DFT results

TiFe in Pm-3m, #221 / PBEsol + Boltzmann transport with electron-phonon scattering (remark: the same calculation in r2SCAN missed its lab check on Hall coefficients for a constant mean free path) / normal Hall coefficient at 295 K (low field, negative for n-type conduction) 10.9 ×10⁻¹⁰ m³/C / phonon-limited μH(295 K) 150 cm²/Vs
non-crystalline InGaZnO4, Ga atom (bonded to 4 O; 3.55 Å from the defect) at an O vacancy holding two H (charge +2; as one H on metal and a hydroxyl; the missing O was bonded to 2 In and 1 Zn; nearest metals In at 2.0 Å, In at 2.3 Å, Zn at 2.7 Å, Ga at 3.4 Å and Ga at 3.6 Å) / r2SCAN (remark: such values missed their lab check; a learned potential made the glass; the structure isn't a minimum in HSE06; the sign means little, as η is near 1) / ⁷¹Ga C_Q -16.6 MHz / electric-field-gradient (EFG) asymmetry η 0.95
PtAl2 in Fm-3m, interstitial N, most stable site, N next to 4 Al and 1 Pt, N taken from NH3 with release of H2 / RPBE on rescaled r²SCAN geometries (remark: not checked against measurements; a lower, broken-up form of the interstitial isn't counted) / solution energy E_sol excluding zero-point energy 2.39 eV / ZPE-corrected solution energy (ZPE from r2SCAN) 1.97 eV
the reaction SiClI2* → SiI2* + Cl* on Si-terminated NiSi2(111) / harmonic transition-state theory on rev-vdW-DF2 (remark: this method missed its lab check on barriers; a reactant or product has no intact minimum) / log10(kf/s⁻¹) at 200 °C 5.4 / log10(kf/s⁻¹) at 300 °C 6.8 / log10(kf/s⁻¹) at 400 °C 7.7
a-In–Ga–Zn–O with cation ratio In:Ga:Zn = 5:1:6, Zn atom (bonded to 4 O at 1.91 to 2.18 Å), defect-free, quenched sample 1 / r²SCAN with semicore states (remark: such values missed their lab check; a learned potential made the glass; the sign means little, as η is near 1) / ⁶⁷Zn C_Q -24.6 MHz
[Ni(C3H2O4)2(H2O)2]²⁻ in aqueous solution, octahedral, triplet, ligand bound by 4 carboxyl O; ligand, in any protonation state: malonate / B3LYP-D4/C-PCM with no outer waters / oxygen–hydrogen bond length for the most positive hydrogen 0.971 Å / zero-point vibrational energy (ZPVE) 413.1 kJ/mol / coordination number of Ni 6
reaction Mo((CH3)3CN)2(C2H5)Cl* → Mo((CH3)3CN)2Cl* + C2H5* on Mo(110) / rev-vdW-DF2 (remark: an earlier saddle may be higher) / Mo–C distance in the transition state, breaking bond 3.06 Å / magnitude of the imaginary vibrational wavenumber at the saddle point, slab kept rigid 130 cm^-1 / net Bader charge of the adsorbate at the transition state -1.68 e / ZPVE correction to the forward barrier height -0.07 eV
dried non-crystalline SiO2 with strained, surface-exposed Si and free OH at an areal density of 1.4 nm⁻², C atom (bonded to 2 H and 2 C; C-C 1.52 to 1.53 Å) of intact adsorbed BuOH, coverage 0.69 per nm² / HSE06 ΔSCF on r²SCAN+rVV10 geometries (remark: its lab check passed, but had no case like this; one small patch, and a learned potential made the glass; the surface is metastable, as it has a lower form) / C 1s XPS binding energy referred to the vacuum level of the surface before adsorption and calibrated to a single measured peak 290.80 eV
CH3NCH adsorbed on Si-terminated MnP-type RhSi(011) (axes b < a < c) / rev-vdW-DF2 (remark: this method missed its lab check) / formation energy E_f with respect to gaseous CH4, NH3 and H2 1.87 eV
a-HfO2 slab with 6.7 surface OH per nm², reaction MoCl5 → MoCl4* + Cl* at a full inhibitor layer of bis(dimethylamino)dimethylsilane (bound by SiMe2(NMe2)2 + H* → SiC4H12N* + C2H7N; 1.7 per nm²), 1.19 nm² cell, gas at 10 Pa / transition-state theory on r²SCAN+rVV10 (remark: not checked against measurements; a higher saddle may lie on the way; a surface atom is drawn up, over an unknown barrier; an unconfirmed saddle; one patch of a glass that a learned potential made; with estimated vibrations) / decadic logarithm of the reverse reaction rate constant, k in s⁻¹, at 400 °C -0.2
bare α-Al2O3(0001), recoil ejection of Al from the surface, kick along the outward normal to the Al atom, which has 3 Al-O bonds to the surface and is outermost, 1.37 nm² cell at 0 K, one trajectory after a recoil of 16.96 eV / r²SCAN molecular dynamics / net upward shift of the aluminum atom 51.98 fs into the trajectory 3.56 Å / net upward shift of the aluminum atom 63.35 fs into the trajectory 4.00 Å
wurtzite gallium nitride, point defect Ge(N), charge 0, spin 1/2, about C1 symmetry, nucleus: Ga with 3 N at 1.93 to 1.96 Å and 1 Ge at 2.26 Å, 2.26 Å from the atom with the most spin / PBEsol on HSE06 geometries / ⁶⁹Ga quadrupolar coupling constant CQ 10.2 MHz / Voronoi spin population of the atom 0.038 electrons